compound, space group, case, theory, remark, "distance from the Pt atom to its nearest neighbour, Sb (charge +1) [Å]", displacement of the Pt atom from the lattice site (charge +1) [Å], "distance from the Pt atom to its nearest neighbour, Sb (charge -1) [Å]", displacement of the Pt atom from the lattice site (charge -1) [Å]
tetragonal GaAlSb2, P-4m2, "Pt dopant on a Ga site, atomically ordered alloy", r²SCAN+rVV10, this charge state isn't settled, 2.56, 0.15, 2.58, 0.05